Simulation summary

crystal	symmetry	system	method	remark	result
Al2PAs	R3m, #160	biaxial ε∥ = +2.4%, (0001) plane	GGA-PBEsol	-	static dielectric constant κ 11
InGaNSb	R3m	+2% biaxial strain in the (0001) plane	GGA-PBE	doubtful	⟨vF⟩ 4.580 10⁵ m/s; E(ε) − E(0) 6.181 meV atom⁻¹
Rb2Se3	Cmc21, #36	uniaxial strain ε = -2.25% along [010]	GLLB-SC	-	calculated band gap 1.5 eV
Na6GeS	P-6m2, #187	P = 1 GPa	GGA-PBEsol	-	density of states within about 0.2 eV of the Fermi energy 0.269 states/eV per atom